We ran binary-encounter-Bethe (BEB) theory on G0W0 levels//ωB97X-D3(BJ) on gaseous Hf(NH2)2(NMe2)2 (name: diamidobis(dimethylamido)hafnium) (remark: not checked against measurements) and found that its electron-impact ionization rate coefficient (Maxwellian electrons, kT = 2 eV) is 1.3e-15 m³/s, its electron-impact ionization rate coefficient (Maxwellian electrons, kT = 3 eV) is 8.1e-15 m³/s, its electron-impact ionization rate coefficient (Maxwellian electrons, kT = 5 eV) is 4.5e-14 m³/s and its electron-impact ionization rate coefficient (Maxwellian electrons, kT = 10 eV) is 2.1e-13 m³/s.
When a Ga atom (with a share of the trapped electrons; neighbours O at 1.89, 1.92 and 1.98 Å; nearest metal Ga at 2.50 Å; 4.75 Å from the defect) at interstitial H (charge -1; as a hydroxyl; nearest metals Ga at 2.4 Å, Ga at 2.4 Å, Ga at 2.9 Å, Ga at 3.3 Å and Ga at 3.4 Å) in a-Ga2O3 is calculated with r2SCAN meta-GGA (remark: such values missed their lab check; a learned potential made the glass; metals trap two of the electrons; includes a lasting rearrangement of the glass), the quadrupole coupling C_Q of ⁷¹Ga is -32.9 MHz and the field-gradient asymmetry η is 0.40.
When TaIr (Pmma) ((110) top surface, current along [001], single crystal with fully diffuse surfaces) is calculated with PBEsol + a Boltzmann size-effect model (remark: not checked against measurements; its bulk resistivity comes from a calculation that missed its lab check; the lattice has imaginary phonons at 295 K in one or more functionals), the square-wire resistivity at 295 K (5 nm wide) is 39.2 μΩ cm, the square-wire resistivity at 295 K (10 nm wide) is 32.4 μΩ cm and the square-wire resistivity at 295 K (20 nm wide) is 29.1 μΩ cm.
When a surface O atom (bonded to H and Al, and to Ti of the adsorbate; donating an H bond to O; level with the adsorbate-free surface's top heavy atom; one of 2 alike) beside intact adsorbed TiCl4 on AlN(10-10), with one OH on each top Al and one H on each top N (coverage 1.08 per nm²) is calculated with r²SCAN on r²SCAN+rVV10 geometries (remark: the surface is metastable, as it has a lower form), the Bader charge of O (ground state) is -1.47 e and the Bader charge of O (with the core hole, counting its charge) is -0.90 e.